transition state of the gas-phase protolysis Nb((CH3)3CN)(N(CH3)2)3 + CH3CH(CH3)OH → Nb(CH3CH(CH3)O)((CH3)3CN)(N(CH3)2)2 + HN(CH3)2, on the singlet surface / ωB97X-D3(BJ) / magnitude of the imaginary vibrational frequency 545 cm^-1 / Hirshfeld group charge Q of the atoms originating from the first reactant 0.02 e
the transition state in the aqueous cleavage of the Hf-O bond of Hf(OH)3-OZr(OH)3 (a cluster model of doped or mixed HfO2) by OH⁻, 3 further explicit waters, etchant at 1 mol/L, hydrolysis; at this point: Hf-O breaks / B3LYP-D4/C-PCM / magnitude of the imaginary vibrational frequency 81 cm^-1
transition state for the gas-phase abstraction reaction Ta(CH3)3Cl2 + OH → Ta(CH2)(CH3)2Cl2 + H2O, on the doublet potential energy surface / ωB97X-D3(BJ) / magnitude of the imaginary vibrational frequency 1380 cm^-1 / additional inter-reactant Ta–O bond distance 2.17 Å / order of the additional tantalum-oxygen bond between the two reacting species from Mayer analysis 0.60 / Hirshfeld group charge Q of the atoms originating from the first reactant 0.11 e / total spin population on the atoms of the first reactant 0.92
first transition state in the aqueous cleavage of the Ti-N bond of Ti(OH)3-NHTi(OH)3 (a cluster model of the oxidised surface of a nitride of Ti) by HF with H3O⁺, 3 further explicit waters, etchant at 1 mol/L, its parts already together, a path on which the metal first binds the new group; at this point: Ti-F forms / B3LYP-D4/C-PCM / magnitude of the imaginary vibrational frequency 88 cm^-1
the transition state of the gas-phase protolysis SiHClI2 + HCl → SiCl2I2 + H2, singlet path / ωB97X-D3(BJ) / magnitude of the imaginary vibrational frequency 952 cm^-1 / additional inter-reactant Si–H bond distance 1.81 Å / order of the additional silicon-hydrogen bond between the two reacting species from Mayer analysis 0.20 / Hirshfeld group charge Q of the atoms originating from the first reactant 0.11 e
the transition state of the gas-phase protolysis Ti(N(CH3)2)3Cp + HI → Ti(N(CH3)2)3I + CpH, singlet path / ωB97X-D3(BJ) / magnitude of the imaginary vibrational frequency 52 cm^-1 / Hirshfeld group charge Q of the atoms originating from the first reactant 0.61 e
activated complex through which CH3OH oxidatively adds to RhCl(PF3) in the gas phase to yield RhH(CH3O)Cl(PF3), triplet pathway / ωB97X-D3(BJ) / magnitude of the imaginary vibrational frequency 1191 cm^-1 / Hirshfeld group charge Q of the atoms originating from the first reactant 0.06 e / total spin population on the atoms of the first reactant 1.62
transition state of the gas-phase reaction Hf(MeCp)2(CH3)2 + cyclo[NHSiH2NHSiH2] → Hf(NHSiH2NHSiH2CH3)(MeCp)2(CH3), singlet path; second reactant: a molecular model of a silazane ring of two Si; surface modeled: silicon nitride / ωB97X-D3(BJ) / magnitude of the imaginary vibrational frequency 146 cm^-1 / additional inter-reactant Hf–Si bond distance 3.23 Å / order of the additional hafnium-silicon bond between the two reacting species from Mayer analysis 0.17 / Hirshfeld group charge Q of the atoms originating from the first reactant 0.05 e
the transition state of the gas-phase protolysis SiH2I2 + CH3CH(CH3)OH → SiHI2OCH(CH3)2 + H2, singlet path / ωB97X-D3(BJ) / magnitude of the imaginary vibrational frequency 1390 cm^-1 / additional inter-reactant Si–H bond distance 1.88 Å / order of the additional silicon-hydrogen bond between the two reacting species from Mayer analysis 0.19 / Hirshfeld group charge Q of the atoms originating from the first reactant -0.17 e
the transition state of the gas-phase protolysis RuO(NH2)F3 + NH3 → RuO(NH2)2F2 + HF, singlet path / ωB97X-D3(BJ) / magnitude of the imaginary vibrational frequency 592 cm^-1 / Hirshfeld group charge Q of the atoms originating from the first reactant -0.14 e
activated complex through which RuOF4 and AlI3 exchange ligands in the gas phase to form RuOF3I and AlFI2, elementary reaction 2 of 2 in the spin-singlet route / ωB97X-D3(BJ) / magnitude of the imaginary vibrational frequency 104 cm^-1 / additional inter-reactant F–Al bond distance 2.28 Å / order of the additional fluorine-aluminum bond between the two reacting species from Mayer analysis 0.19 / Hirshfeld group charge Q of the atoms originating from the first reactant -0.09 e
transition state of the gas-phase ligand exchange Ni(EtCp)2 + Al(CH3)3 → Ni(EtCp)(CH3) + Al(EtCp)(CH3)2, triplet pathway, step 1 of 2 / ωB97X-D3(BJ) / magnitude of the imaginary vibrational frequency 101 cm^-1 / Hirshfeld group charge Q of the atoms originating from the first reactant 0.23 e / total spin population on the atoms of the first reactant 1.98
transition state for the gas-phase abstraction reaction GaF3 + GeH3 → GaF2 + GeH3F, on the doublet potential energy surface / ωB97X-D3(BJ) / magnitude of the imaginary vibrational frequency 178 cm^-1 / additional inter-reactant Ga–Ge bond distance 2.69 Å / order of the additional gallium-germanium bond between the two reacting species from Mayer analysis 0.53 / Hirshfeld group charge Q of the atoms originating from the first reactant -0.23 e / total spin population on the atoms of the first reactant 0.63
transition state of the gas-phase protolysis Ir(cod)Cp + HI → Ir(cod)I + CpH, singlet path; cod: 1,5-cyclooctadiene / ωB97X-D3(BJ) / magnitude of the imaginary vibrational frequency 209 cm^-1 / Hirshfeld group charge Q of the atoms originating from the first reactant 0.59 e
transition state of the gas-phase reaction CoCp2 + Si(NH2)4 → Co(NH2)Cp + Si(NH2)3(cyclo[CHCHCHCHCH]), doublet path; second reactant: a molecular model of an amino group; surface modeled: silicon nitride / ωB97X-D3(BJ) (remark: another of the model's groups binds in the highest saddle, which may lie too low) / magnitude of the imaginary vibrational frequency 176 cm^-1 / additional inter-reactant Co–N bond distance 1.99 Å / order of the additional cobalt-nitrogen bond between the two reacting species from Mayer analysis 0.56 / Hirshfeld group charge Q of the atoms originating from the first reactant -0.23 e / total spin population on the atoms of the first reactant 1.00
TS(MoO2Cl2 + H2S → MoO(OH)(SH)Cl2, gas-phase addition), on the singlet surface / ωB97X-D3(BJ) / magnitude of the imaginary vibrational frequency 1503 cm^-1 / Hirshfeld group charge Q of the atoms originating from the first reactant -0.07 e
the transition state of the gas-phase abstraction Mo(PhEt)2 + CH3 → Mo(cyclo[C(CHCH3)CHCHCHCHCH])(PhEt) + CH4, doublet path; PhEt: ethylbenzene / ωB97X-D3(BJ) / magnitude of the imaginary vibrational frequency 1759 cm^-1 / Hirshfeld group charge Q of the atoms originating from the first reactant 0.02 e / total spin population on the atoms of the first reactant 0.48
transition state of the gas-phase protolysis Ni(CH2CHCH2)Cp + HN(CH3)2 → Ni(N(CH3)2)Cp + CH3CHCH2, on the singlet surface / ωB97X-D3(BJ) / magnitude of the imaginary vibrational frequency 1287 cm^-1 / Hirshfeld group charge Q of the atoms originating from the first reactant -0.02 e
activated complex through which HBr oxidatively adds to Co(CO)2(NO) in the gas phase to yield CoHBr(CO)2(NO), on the singlet surface / ωB97X-D3(BJ) (remark: spin-contaminated) / magnitude of the imaginary vibrational frequency 572 cm^-1 / Hirshfeld group charge Q of the atoms originating from the first reactant 0.14 e / magnitude of the summed atomic spin populations of the first reactant 0.06
the transition state of the gas-phase oxidative addition TaHCp2 + HF → TaH2Cp2F, singlet path / ωB97X-D3(BJ) / magnitude of the imaginary vibrational frequency 589 cm^-1 / Hirshfeld group charge Q of the atoms originating from the first reactant 0.10 e
transition state for the gas-phase protolysis reaction BBr(NH2)2 + NH3 → B(NH2)3 + HBr, on the singlet surface / ωB97X-D3(BJ) / magnitude of the imaginary vibrational frequency 179 cm^-1 / Hirshfeld group charge Q of the atoms originating from the first reactant -0.40 e
transition state for the gas-phase protolysis reaction Al(CH3)2Cl + CH3SH → Al(CH3S)(CH3)Cl + CH4, on the singlet surface / ωB97X-D3(BJ) / magnitude of the imaginary vibrational frequency 1240 cm^-1 / additional inter-reactant Al–H bond distance 1.83 Å / order of the additional aluminum-hydrogen bond between the two reacting species from Mayer analysis 0.15 / Hirshfeld group charge Q of the atoms originating from the first reactant -0.08 e
transition state for the gas-phase protolysis reaction SiHBr3 + H2 → SiH2Br2 + HBr, on the singlet surface / ωB97X-D3(BJ) / magnitude of the imaginary vibrational frequency 825 cm^-1 / additional inter-reactant Si–H bond distance 1.79 Å / order of the additional silicon-hydrogen bond between the two reacting species from Mayer analysis 0.23 / Hirshfeld group charge Q of the atoms originating from the first reactant -0.11 e
transition state for the gas-phase protolysis reaction Ta(NH2)3Cl2 + NH3 → Ta(NH2)4Cl + HCl, on the singlet surface / ωB97X-D3(BJ) / magnitude of the imaginary vibrational frequency 190 cm^-1 / Hirshfeld group charge Q of the atoms originating from the first reactant -0.03 e